The (Al(Mg) + B(Mg)) complex in MgO (magnesium oxide) (charge +1, spin 1/2, about Cs symmetry, nucleus: Mg with 6 O at 2.04 to 2.12 Å and 1 B at 2.53 Å, 2.53 Å from the atom with the most spin) was studied in PBEsol on HSE06 geometries (remark: the isotropic part lacks core polarization), where its isotropic ²⁵Mg hyperfine coupling a equals -6.97 MHz and its axial ²⁵Mg hyperfine coupling b (A∥ = a + 2b) equals -0.13 MHz.